crystal	system	functional	remark	result
reaction Ni(iPr-amd)2* → Ni(iPr-amd)* + iPr-amd* on Ni/Si-terminated NiSi(111) precovered with 2.6 H per nm²	1.54 nm² cell, iPr-amd: N,N'-diisopropylacetamidinate	harmonic transition-state theory on optB88-vdW//rev-vdW-DF2	the same calculation in rev-vdW-DF2 missed its lab check on clean surfaces' barriers; the layer rearranges into a higher form than its reference, and a lower one may exist; may be too fast, as any rise to the separated fragments isn't counted	200 °C forward rate constant, log10(k/s⁻¹) 11.8; 300 °C forward rate constant, log10(k/s⁻¹) 11.9; 400 °C forward rate constant, log10(k/s⁻¹) 12.0; log10(s_r) at 300 °C, with s_r the reactive sticking coefficient without blocking by the layer 0.0
non-crystalline In-Zn oxide of metal composition In:Zn = 1:1	O atom (neighbours Zn at 1.97 Å (which has 4 O), In at 2.07 Å (6 O), Zn at 2.08 Å (4 O), In at 2.31 Å (6 O)), defect-free, quenched sample 5, 1 eV broadening, energy scale calibrated to ZnO's measured peak	r2SCAN with a full core hole	such values missed their lab check; a learned potential made the glass	O K-edge absorption threshold (taken at a cross-section of 0.25 Mb) 531.73 eV; center of gravity of the O K-edge absorption from 528 to 548 eV 538.09 eV; energy position of peak 1 of 2 in the O K-edge X-ray absorption near-edge structure 534.6 eV; energy of the 2nd of 2 maxima in the oxygen K-edge X-ray absorption spectrum 537.0 eV
model 3 of the SiO2/Si(001) interface	O atom (bonded to 2 Si at 1.61 to 1.62 Å with an angle of 155°; 4.2 Å from the defect's centre; 0.3 Å into the amorphous SiO2 from the interface) at a Si vacancy with added 4 H (charge 0; 3.4 Å into the Si from the interface) in a stack	HSE06 ΔSCF	atoms' shifts narrowly missed their lab check; one small model of the interface	change in the same atom's O 1s binding energy on introducing the defect 0.03 eV
the gas-phase ligand exchange NbF5 + SiCl(CH3)3 → NbClF4 + SiF(CH3)3	-	ωB97X-D3(BJ)	-	r_Nb–Cl (new bond in product 1) 2.25 angstrom; MBO(Nb–Cl) for the new bond in the first product 1.12; Hirshfeld atomic charge of niobium in product 1 1.06 e; r_Si–F (new bond in product 2) 1.62 angstrom; Mayer bond order of the new Si-F bond in the second product 1.07; Si Hirshfeld charge (product 2) 0.45 e